Simulation summary

| crystal | case | functional | remark | M_tot (spin) for charge state 0 [μB] |
|---|---|---|---|---|
| a Si dangling bond (backed by two C and one N) with added H near the interface of nitrided SiO2 on 4H-SiC(11-20) | 0.7 Å into the 4H-SiC from interface 1 | DFT-HSE06 | one site in one model | 0.00 |